DFT results

At the rev-vdW-DF2//r2SCAN+rVV10 level, the reaction SiH2Cl2(g) → SiHCl2* + H* (dissociative adsorption; SiHCl2 goes to the Ge atom and H to the Si atom) at the two atoms of one dimer (bare Si and bare Ge) on clean Si(001)-2×1 (2.36 nm² cell) (remark: r2SCAN+rVV10 missed its lab check on barriers) shows an activation energy with respect to the adsorbed reactant of 0.47 eV, a saddle-point energy relative to the separated reactants of -0.03 eV, an activation energy of the reverse reaction of 1.76 eV and an overall activation energy, largest rise from any state to a later one of 0.47 eV.

At the ωB97M-V//r2SCAN+rVV10 level, the reaction OH* + Hacac → acac* + H2O (Hacac = acetylacetone (enol)) on amorphous HfO2 with 6.7×10¹⁴ OH/cm² (cell footprint 1.19 nm²) (remark: r2SCAN+rVV10 missed its lab check on barriers; one patch of a glass that a learned potential made) shows an energy barrier with respect to the adsorbed state of 0.47 eV and an ETS − E(separated reactants) of -1.05 eV.